Compound	Symmetry	System	Functional	Remark	Result
neutral Lu atom interacting with a neutral Hg atom in vacuum	-	lowest of the calculated electronic states	scalar-relativistic r2SCAN	-	HOMO level at 1.6 Å separation -4.00 eV; HOMO level at 1.8 Å separation -3.94 eV; HOMO level at 2 Å separation -3.75 eV; HOMO level at 2.2 Å separation -3.61 eV; HOMO level at 2.4 Å separation -3.48 eV; HOMO level at 2.6 Å separation -3.36 eV
In-Ga-Zn oxide (amorphous, 1:1:2 metal atomic ratio)	-	metal atom (of those within 4 Å) whose 1s level changes most at an O vacancy (charge +2)	HSE06 on r2SCAN geometries	such values missed their lab check, which had only other elements; a learned potential made the glass; most sites include a lasting rearrangement of the glass	mean magnitude of the ¹¹⁵In quadrupolar coupling constant C_Q over 7 sites where that atom is In 316 MHz; magnitude of the ¹¹⁵In NQCC C_Q, lowest of 7 In-occupied sites 191 MHz; max. absolute ¹¹⁵In QCC (C_Q, 7 In sites) 403 MHz; 1σ width of the distribution of indium-115 quadrupolar coupling (C_Q) magnitudes over 7 In sites 76 MHz
isolated Ni adatom on Nb(110)	-	-	GGA-PBEsol	the same calculation in r2SCAN+rVV10 missed its lab check on metal adatoms	adatom adsorption energy E_ads (gas-phase atom as zero, negative if bound) -5.166 eV
monoclinic ZrO2	-	Ca–N defect pair (CaZr–NO), S = 1/2 center of charge +2 and roughly C1 symmetry, on the O site coordinated by 3 Zr at 2.09 Å on average	DD-PBE0 on HSE06 geometries	-	net unpaired spin on all calcium atoms combined 0.00 electrons; net unpaired spin on all nitrogen atoms combined 0.64 electrons; net unpaired spin on all oxygen atoms combined 0.34 electrons; net unpaired spin on all zirconium atoms combined 0.02 electrons
bixbyite In2O3	Ia-3	N on O's site next to Zn on In's site, charge -1, spin 1/2, on the In site with 6 O at a mean 2.19 Å, about C1 symmetry, nucleus: N with 3 In at 2.11 to 2.16 Å, part of the defect and with the most spin	r2SCAN on HSE06 geometries	-	¹⁴N nuclear quadrupole coupling constant 4.70 MHz; Voronoi spin population of the atom 0.871 electrons
In-Ga-Zn oxide (amorphous, 3:1:1 metal atomic ratio)	-	O atom (neighbours Ga at 1.86 Å (which has 4 O), Ga at 2.09 Å (4 O), In at 2.17 Å (6 O), In at 2.33 Å (6 O); 2.36 Å from the defect) at an O vacancy (charge 0; the missing O was bonded to 1 In and 2 Ga; nearest metals In at 1.5 Å, Ga at 1.6 Å, Ga at 2.4 Å, Zn at 2.7 Å and In at 3.4 Å)	r2SCAN with half a core hole	such values missed their lab check; a learned potential made the glass	O K-edge XANES onset shift (same atom, with defect minus without) -0.31 eV; shift of the intensity-weighted mean energy of the O K-edge absorption vs. the same atom with the defect absent -0.36 eV
the gas-phase dissociative ionization e⁻ + TaF5(PH3) → TaF4(PH3) + F⁺ + 2 e⁻	-	-	CCSD(T)//ωB97X-D3(BJ)	not checked against measurements	E_th (thermochemical, 0 K) 23.55 eV
zinc-blende InAs	F-43m	Mo on In's site, charge +1, 2 unpaired electrons, no free-carrier scattering, 1e20 defects/cm³	PBEsol (partly with r2SCAN force constants) + T-matrix and Boltzmann transport	the same calculation in r2SCAN missed its lab check on dopants that give free carriers; the defect's scattering is probably a little low; leaves out scattering by the defect's spin or reorientation; the host's gap nearly or wholly closes in this functional	⟨τ_ph-def⁻¹⟩ at 0.5 THz (IFC perturbation only) 0.072 ns⁻¹; ⟨τ_ph-def⁻¹⟩ at 1 THz (IFC perturbation only) 4.6 ns⁻¹; ⟨τ_ph-def⁻¹⟩ at 1.5 THz (IFC perturbation only) 41 ns⁻¹; ⟨τ_ph-def⁻¹⟩ at 2 THz (IFC perturbation only) 42 ns⁻¹